Simulation summary

formula	symmetry	case	functional	remark	overall ΔE per removed atom [eV]
AlF3 bulk	R-3c	etch reaction AlF3(s) + 2 H(Me2amd)(g) → AlF(Me2amd)2(g) + 2 HF(g) (Me2amd = N,N'-dimethylacetamidinate)	rev-vdW-DF2//r2SCAN+rVV10	only r2SCAN+rVV10 has a lab check's verdict	3.08